Calculated properties

[GW (G₀W₀@PBE)] Tl3AsS3 in R3m, no. 160, +1.6% equibiaxial strain in (0001): calculated band-gap energy = 1.32 eV
[GGA-PBEsol] IrRu3W4 in Fmm2, no. 42: calculated band-gap energy = 0.00 eV
[HSE06@PBE] Mg2SiGeO6 in P1, no. 1, ε_[001] = +1.5%, uniaxial: calculated band-gap energy = 2.59 eV
[BEEF-vdW] ULi6O6 in R-3m, no. 166, ε_[1-100] = +1%, uniaxial: calculated band-gap energy = 2.04 eV
[GGA-PBEsol] AlGaY2N4 in C2/m, no. 12, +1% [010] uniaxial strain, lateral dimensions fixed: calculated band-gap energy = 1.05 eV
[WC] Ru4Cr in I4/m, no. 87: calculated band-gap energy = 0.00 eV
[HSE06] Ga2AlIn3N3Sb3 in P31m, no. 157: calculated band-gap energy = 0.00 eV
[WC] Li3SbS3 in R-3, +2% biaxial strain in the (0001) plane, other dimensions held: calculated band-gap energy = 2.02 eV
[HSE06] Zr2MgN in C2/m, no. 12: calculated band-gap energy = 0.00 eV
[HSE06] CrRu3 in Pm-3m, +2.4% uniaxial strain along [001], other dimensions held: calculated band-gap energy = 0.00 eV
[r2SCAN+rVV10] SrGe2Br6 in C2/m, no. 12: calculated band-gap energy = 2.72 eV
[HSE06] Sc2Y2GaN5 in R-3m: calculated band-gap energy = 1.31 eV
[mBEEF] Cu5Si in P-62m: calculated band-gap energy = 0.00 eV
[LDA] IrSi in Pmmn, no. 59: calculated band-gap energy = 0.00 eV
[HSE06] Hg2Pb3SSe4 in R3m: calculated band-gap energy = 0.71 eV
[HSE06] WBi2O6 in Aea2, no. 41, +2% equibiaxial strain in (100): calculated band-gap energy = 3.72 eV
[HSE06] HfMoSe4 in P-3m1: calculated band-gap energy = 0.00 eV
[MS-B86bl] BiNiPd6 in P4/mmm, no. 123, ε_[001] = +1%, uniaxial: calculated band-gap energy = 0.00 eV
[GGA-PBEsol] FeY8 in P-62m, no. 189: calculated band-gap energy = 0.00 eV
[LDA] Hg3AgNb6 in Amm2, no. 38: calculated band-gap energy = 0.00 eV
[PBEsol+DMFT] Ni2Ca2O5 in P4/mmm, no. 123: calculated band-gap energy = 0.00 eV
[HSE06+D3(BJ)] Zn3Sn2CaO6 in P4mm, no. 99 (remark: doubtful): calculated band-gap energy = 0.71 eV
[HSE06+D3(BJ)] C30H36Br2N2O4 in P-1, at 0.5 GPa: calculated band-gap energy = 2.51 eV
[GGA-PBEsol] Zn8AlGa in C2/m, -1.5% biaxial strain in the (001) plane, other dimensions held: calculated band-gap energy = 0.00 eV